Computed values

compound  space group  system  functional  remark  defect formation enthalpy ΔHf [eV]
Hf3Ge  P1, #1  Va_Hf⁰ defect (next to 4 Ge), hafnium-rich, 32 atoms/cell  r2SCAN-L  doubtful: it includes the strain energy of another functional's geometry  2.8
Ca3Pd2Ga3Ge  P31m, #157  Ge_Ga⁰ defect, 27 atoms per supercell, pure elements as reference  rev-vdW-DF2  doubtful: it includes the strain energy of another functional's geometry  0.1
Mg2Zn4S5Se  Cm, #8  Cu_i⁰ defect, 36 atoms per supercell, pure elements as reference  SevenNet-0 (machine-learned potential)  -  1.3
Ta2Nb4As3P3  Cm, #8  Va_Ta⁰ defect (next to 2 As and 4 P), 36 atoms per supercell, pure elements as reference  PET-OMat-S (machine-learned potential)  -  2.9